At the r2SCAN meta-GGA level, diffusion of the pair of substitutional Al and a vacancy on Si sites along the (131) twin boundary in C54 TiSi2 (axis convention a < b < c (shortest to longest)) (remark: not checked against measurements) shows a migration barrier (along [10-1]) of 1.41 eV, a migration barrier (in the plane, perpendicular to [10-1]) of 1.84 eV, a migration barrier in the easiest direction minus the bulk's of 0.64 eV and a migration barrier in the easiest direction minus the bulk's, plus the segregation energy of -0.84 eV.
According to optB86b-vdW on r²SCAN geometries, Ga diffusion via vacancies in titanium diboride (space group P6/mmm) (on the Ti sublattice, in a pair with one Ti vacancy) (remark: not checked against measurements; an upper bound; activation energies built on it missed their lab check) has a migration barrier (within the (001) plane) of 5.11 eV, a upper bound on the migration barrier (in all three dimensions) of 8.71 eV and a top of the highest hop in which the guest moves (above the lowest guest-vacancy pair) of 0.31 eV.
At the r2SCAN meta-GGA level, Cd diffusion via vacancies in tungsten carbide (space group P-6m2) (on the W sublattice, in a pair with one W vacancy) (remark: not checked against measurements; activation energies built on it missed their lab check) shows a migration barrier (within the (001) plane) of 4.30 eV, a upper bound on the migration barrier (in all three dimensions) of 4.42 eV and a top of the highest hop in which the guest moves (above the lowest guest-vacancy pair) of 2.04 eV.
According to DFT (PBEsol), diffusion of the N vacancy along the Σ9 (221)[1-10] symmetric tilt grain boundary in rock-salt TiN (remark: not checked against measurements) has a migration barrier (along [1-10]) of 1.22 eV, a migration barrier (along [11-4]) of 2.52 eV, a migration barrier in the easiest direction minus the bulk's of -2.49 eV and a migration barrier in the easiest direction minus the bulk's, plus the segregation energy of -2.75 eV.
At the optB86b-vdW on r²SCAN geometries level, Nb diffusion via vacancies in nickel monoaluminide (space group Pm-3m) (on the Al sublattice, in a pair with one Al vacancy) (remark: not checked against measurements; an upper bound; activation energies built on it missed their lab check) shows a migration barrier (in all three dimensions) of 1.89 eV and a top of the highest hop in which the guest moves (above the lowest guest-vacancy pair) of 1.68 eV.
According to PBEsol on r²SCAN geometries, Sn diffusion via vacancies in Nb4N3 (space group I4/mmm) (on the Nb sublattice, in a pair with one Nb vacancy) (remark: not checked against measurements; activation energies built on it missed their lab check) has a migration barrier (within the (001) plane) of 3.74 eV, a upper bound on the migration barrier (in all three dimensions) of 4.60 eV and a top of the highest hop in which the guest moves (above the lowest guest-vacancy pair) of 1.40 eV.